Calculated properties

Formula & Case & Theory & Remark & Solute segregation energy, referenced to a substitutional site in bulk Al3Sc (negative values favour segregation) [eV] \\
\hline
Cu in place of Al at the Σ11 (113)[1-10] symmetric tilt boundary of an L1_2 Al3Sc bicrystal & replacing aluminum 2.5 Å from the grain-boundary plane, one solute atom for every 1.11 nm² & r2SCAN meta-GGA & not checked against measurements & 0.20 \\